DFT results

Formula; Space group; Theory; Remark; Formation energy per atom [eV per atom]; experiment
La2AuAlSe5; P3m1, #156; rev-vdW-DF2; -; -1.1; -
beta-magnesium dihydride; Pa-3, #205; DFT (LDA); doubtful: it includes the strain energy of another functional's geometry; -0.3; MgH2 (P42/mnm): formation enthalpy -75.3 kJ/mol, or -0.26 eV/atom (298.15 K)